Calculated properties

HSE06 gives the (010) face of orthorhombic Ni-Cu compound NiCu5 (space group Amm2) (thickness t = 5.0 Å) (remark: doubtful: it includes the strain energy of another functional's geometry) a γ_surf of 1.61 J/m².
PBEsol predicts that the (11-20) face of hexagonal molybdenum ruthenium germanide (MoRuGe) (space group P-6m2) (thickness t = 4.2 Å) has a γ_surf of 2.33 J/m².
PBEsol gives the (010) surface of WPt2 (space group Immm) (3.9 Å film) a γ_surf of 3.00 J/m².
HSE06 gives the (001) face of tetragonal Nb-Rh compound NbRh8 (space group I4/mmm) (thickness t = 5.7 Å) (remark: doubtful: it includes the strain energy of another functional's geometry) a γ_surf of 2.84 J/m².
PBEsol predicts that the (010) face of monoclinic Sr-Ag-In compound Sr2Ag2In (space group C2/c) (thickness t = 9.1 Å) has a γ_surf of 0.76 J/m².
HSE06 predicts that the (010) face of monoclinic Y-Cu-Zn compound Y3Cu4Zn2 (space group C2/m) (thickness t = 8.5 Å) (remark: doubtful: it includes the strain energy of another functional's geometry) has a γ_surf of 1.20 J/m².
PBEsol predicts that the (10-10) face of hexagonal hafnium silver antimonide (Hf6AgSb2) (space group P-62m) (thickness t = 13.3 Å) has a γ_surf of 1.82 J/m².
PET-MAD-S 1.6 (machine-learned potential) predicts that the (100) face of orthorhombic Ba-Mg-Bi compound Ba2MgBi2 (space group Cmc21) (thickness t = 5.0 Å) has a γ_surf of 0.53 J/m².
MS-PBEl predicts that the (001) face of cubic UB12 (uranium dodecaboride) (space group Fm-3m) (thickness t = 3.7 Å) (remark: doubtful: it includes the strain energy of another functional's geometry) has a γ_surf of 4.11 J/m².
r2SCAN gives the (100) face of monoclinic gallium aluminum nitride (Ga2Al5N7) (space group C2/m) (thickness t = 9.1 Å) (remark: doubtful: the cells may differ in a second way, such as a distortion that only some of them made, so their differences needn't come from the stated change) a γ_surf of 1.54 J/m².
PBEsol gives the (110) surface of TaRu3Al2 (space group P4/mmm) (6.5 Å film) a γ_surf of 2.71 J/m².
PET-OMat-S (machine-learned potential) gives the (001) surface of Fe6AlSi5 (space group Immm) (17.5 Å film) a γ_surf of 1.89 J/m².
r2SCAN gives the (10-10) face of trigonal Ti-Ru-Ga compound Ti2Ru3Ga (space group P-3m1) (thickness t = 7.4 Å) a γ_surf of 2.75 J/m².
MACE-MPA-0 (machine-learned potential) predicts that the (110) surface of Hf2VPt (space group P4/mmm) (6.9 Å film) has a γ_surf of 1.70 J/m².
r²SCAN+D3(BJ) predicts that the (100) surface of V5Pd (space group C2/m) (13.3 Å film) (remark: doubtful: it includes the strain energy of another functional's geometry) has a γ_surf of 3.70 J/m².
rVV10 gives the (110) face of cubic Ru-Cu-Zn compound RuCuZn2 (space group Fm-3m) (thickness t = 8.3 Å) (remark: doubtful: it includes the strain energy of another functional's geometry) a γ_surf of 1.48 J/m².
HSE06 gives the (100) surface of Nb3Ru4Cu (space group I4/mmm) (4.4 Å film) (remark: doubtful: it includes the strain energy of another functional's geometry) a γ_surf of 2.50 J/m².
PBEsol predicts that the (100) surface of BaCaSb (space group P4/nmm) (7.4 Å film) has a γ_surf of 0.52 J/m².
SevenNet-l3i5 (machine-learned potential) predicts that the (100) surface of CaRu2GeAs (space group I4mm) (4.2 Å film) has a γ_surf of 1.40 J/m².
PET-OMat-S (machine-learned potential) gives the (001) face of B1 potassium bromide (thickness t = 16.4 Å) a γ_surf of 0.10 J/m².
vdW-DF-cx predicts that the (100) surface of IrRhCo2 (space group I-4m2) (5.4 Å film) (remark: doubtful: it includes the strain energy of another functional's geometry) has a γ_surf of 3.42 J/m².
HSE06 predicts that the (010) surface of LaScC (space group Pmmn) (4.6 Å film) (remark: doubtful: it includes the strain energy of another functional's geometry) has a γ_surf of 0.93 J/m².
r²SCAN+SOC gives the (101) face of tetragonal V-Mo compound V8Mo (space group I4/mmm) (thickness t = 11.3 Å) (remark: doubtful: it includes the strain energy of another functional's geometry) a γ_surf of 2.79 J/m².
PBEsol gives the (100) face of orthorhombic BaClO2Sb (space group Cmcm) (thickness t = 5.8 Å) a γ_surf of 0.69 J/m².
PBEsol predicts that the (11-20) face of rhombohedral Ru-Rh-Co compound Ru3Rh3Co (space group R3m) (thickness t = 6.6 Å) has a γ_surf of 2.97 J/m².
optB86b-vdW gives the (001) surface of NiBiSe (space group P213) (6.1 Å film) (remark: doubtful: it includes the strain energy of another functional's geometry) a γ_surf of 0.69 J/m².
SevenNet-0 (machine-learned potential) predicts that the (100) surface of SrCu2AsSb (space group P4/nmm) (6.6 Å film) has a γ_surf of 0.47 J/m².
SCAN gives the (11-20) surface of SrLaAsS (space group R3m) (4.3 Å film) (remark: doubtful: it includes the strain energy of another functional's geometry) a γ_surf of 0.84 J/m².
HSEsol gives the (001) surface of Pd5AuIn6 (space group P2/m) (14.0 Å film) (remark: doubtful: it includes the strain energy of another functional's geometry) a γ_surf of 0.99 J/m².
PBEsol predicts that the (100) face of tetragonal FGaMoO4 (space group P4/nmm) (thickness t = 6.8 Å) has a γ_surf of 0.35 J/m².
EAM (force field) predicts that the (10-10) surface of Au2Cu (space group P-62m) (6.5 Å film) has a γ_surf of 1.32 J/m².
PET-OMat-S (machine-learned potential) predicts that the (11-20) face of rhombohedral ordered In0.6Ga0.4As0.8Sb0.2 (space group R3m) (thickness t = 4.2 Å) has a γ_surf of 0.32 J/m².